DFT results

Formula; System; Theory; Remark; Isotropic ¹⁰³Rh hyperfine coupling a [MHz]; Axial ¹⁰³Rh hyperfine coupling b (A∥ = a + 2b) [MHz]
4H-silicon carbide; Rh at an interstitial site (Rh_i), 4H polytype, charge +2, spin 1/2, about Cs symmetry, nucleus: Rh with 6 C at 2.16 to 2.32 Å and 5 Si at 2.16 to 2.63 Å, part of the defect and with the most spin; HSE06; "transition-metal guests' couplings missed their lab check; the orbital term is left out, and may be large"; 40.7; -18.5